At the HSE06 level, the strontium calcium bismuth oxide Sr2Ca2Bi2O [Imm2, no. 44] shows a theoretical smallest direct gap of 1.578 eV. According to MACE-MPA-0 (machine-learned potential), the yttrium tantalum oxide Y3TaO7 [Cmcm, no. 63] has a formation energy of -3.54 eV/atom. According to MACE-MPA-0 (machine-learned potential), a (11-20)-oriented surface of hafnium molybdenum nitride HfMoN2 [P-6m2, no. 187] (thickness t = 5.5 Å) has a surface energy of 1.10 J/m2. At the PBEsol level, Sc substituting for Ta in Ta [Im-3m] (1 in 32) shows a density of states within about 0.4 eV of the Fermi level of 1.353 states/eV per atom. According to PBE, the rock-salt ScN (110) surface [Fm-3m, no. 225] (thickness t = 16.0 Å) has a surface energy of 2.64 J/m2. At the HSE06 level, a nanosheet of InSbTe3 shows a theoretical band gap of 0.67 eV. At the r2SCAN level, the PtNiSiGe (001) surface [P21, no. 4] (thickness t = 14.1 Å) shows a density of states within about 0.2 eV of the Fermi level of 0.338 states/eV per atom. At the SevenNet-0 (machine-learned potential) level, a neutral Bi monovacancy (VBi) (next to 2 Se and 4 Te) in ordered BiSbTe2.5Se0.5 [P1, no. 1] (30-atom cell, chemical potentials of the pure elements) shows a formation energy of 1.29 eV.